## Al3Lu (Pm-3m), using the ScAl3 cell parameters
optB88-vdW results
density of electronic states g(E) within roughly 0.2 eV on either side of the Fermi level: 0.303 states/eV per atom
avg. Fermi velocity v_F: 7.861 10⁵ m/s

## Li (Im-3m)
DFT-r2SCAN results
density of electronic states g(E) within roughly 0.2 eV on either side of the Fermi level: 0.437 states/eV per atom
avg. Fermi velocity v_F: 9.322 10⁵ m/s

## cubic Laves phase Pd2Sr
DFT-PBE results
density of electronic states g(E) within roughly 0.2 eV on either side of the Fermi level: 0.461 states/eV per atom

## NRuW (P4/nmm)
DFT-PBEsol results
density of electronic states g(E) within roughly 0.2 eV on either side of the Fermi level: 0.681 states/eV per atom
isotropically averaged Drude plasma energy: 5.928 eV
basal-plane Drude plasma energy ħω_p: 6.766 eV
Drude plasma frequency for light polarized along c: 3.724 eV
(ρλ)_avg over directions: 7.397 10⁻¹⁶ Ω m²
product of resistivity and electron mean free path in the ab plane: 5.815 10⁻¹⁶ Ω m²